| crystal | theory | average volume per atom [Å^3/atom] |
|---|---|---|
| ilmenite TiSnO3 | r2SCAN+U+rVV10 | 15.2 |